Compound & System & Method & Remark & Length of the newly formed O–H bond in the product [Å] \\
\hline
α-cristobalite SiO2(101) with 4.9 single silanols per nm² & etch step (*O)HfF3 + HF(g) → *OH + HfF4(g) (HF breaking the last Hf-O back bond; once the site has reacted with 2 HF; Hf in place of the reacting Si atom; the site also has a dative bond to *OH), 1.63 nm² cell & r²SCAN+rVV10 & the reference surface relaxed to a lower form & 0.97 \\